| formula | space group | case | functional | remark | result |
|---|---|---|---|---|---|
| bare Ni(111) substrate | - | ordered monolayer of the phosphonic acid C6H7O3P (R-PO(OH)2 → RPO3* + H2, R = phenyl), 4.81 molecules per nm², 2 per cell | r²SCAN+rVV10 on rev-vdW-DF2 geometries | not checked against measurements; uncertain by about 0.2 μB | ΔM_spin of the FM slab upon adsorption 0.2 μB per molecule |
| V_O–2H complex near the SiO2/GaN(1-100) interface | - | 0.7 Å into the amorphous SiO2 from interface 1 | DFT-HSE06 | one site in one model; includes a wider rearrangement of the stack; not checked against measurements | total energy gain from adding 2 free H atoms, charge state +2 throughout 7.48 eV; binding energy vs. 2 free H atoms (bound if > 0), Fermi energy at the valence-band maximum of GaN 7.48 eV; binding energy of 2 H atoms with respect to free atoms, positive for bound, Fermi level at the middle of the GaN band gap 5.79 eV |
| elementary reaction SiH2I2* → SiHI2* + H* on Si-terminated WSi2(112) (tetragonal phase) at a preadsorbed Si coverage of 14.5 nm⁻² | - | 1.24 nm² cell | optB88-vdW//rev-vdW-DF2 | not checked against measurements; the surface itself rearranges; the layer rearranges into a lower form than its reference; an adsorbed state may be short-lived; the search may have missed a lower arrangement of the layer | ΔEr (each adsorbed species calculated separately) -1.39 eV |
| reactant complex of the gas-phase abstraction Al(CH3CH(CH3)O)(CH3)2 + CF3 → Al(CH3CH(CH3)O)(CH2)(CH3) + CHF3 | - | doublet | r²SCAN-D4//ωB97X-D3(BJ) | not checked against measurements | H_rel (298 K, separated reactants as zero) -22.9 kJ/mol |
| Si | - | In_Si-C_Si associate, net spin 1 μB at charge 0 and 0 μB at charge -1 | HISS | - | offset ΔQ of the potential energy curve minima for charge states 0 and -1 1.38 amu^½ Å; ΔR_max between charge states 0 and -1 0.10 Å |
| gaseous TaH2Cp2Br | - | - | ωB97X-D3(BJ) | - | permanent electric dipole moment (μ) 6.52 D |
| monoclinic HfO2 | P21/c | N on O's site next to Ta on Hf's site, on the O site with 4 Hf neighbours at a mean 2.20 Å, net spin 1 μB at charge +1 and 0 μB at charge 0, in a metastable form at charge +1 | DFT-HSE06 | one charge is never the lowest (negative U); such values missed their lab check | 0 K emission peak width (FWHM) for capture of a CBM electron by the +1 charge state 0.54 eV |
| Al2O3 on the As-terminated In0.5Ga0.5As(001) surface | - | O atom (bonded to 3 Al at 1.82 to 1.90 Å; 2.4 Å from the defect's centre; 3.5 Å into the amorphous Al2O3 from the interface) at an O vacancy (charge 0; 2.8 Å into the amorphous Al2O3 from the interface) in a stack | r²SCAN ΔSCF on HSE06 geometries | atoms' shifts narrowly missed their lab check; one small model of the interface; the alloy is an ordered stand-in | O 1s XPS peak shift toward higher binding energy from the average position inside the amorphous Al2O3 before the defect is introduced 0.41 eV |